* α-cristobalite SiO₂(101) surface with 4.9 single silanol groups per nm², band of the C-H stretch of CH2 bonded to two C (the lower in wavenumber of 2 such; one mode per cell) at the reacting site after the step Ru(chd)(CO)3 → Ru(chd)(CO)2* + CO (chd = 1,3-cyclohexadiene), supercell cross-section 1.6 nm²: DFT-PBEsol (remark: the product may have lower forms) mean length of the stretching bonds 1.108 Å